HSE06 gives Hf$_5$MnRh$_4$(110) surface (P4/mmm) (6.8 Å thick) (remark: doubtful: it includes the strain energy of another functional's geometry) a surface energy of 1.50 J/m^2.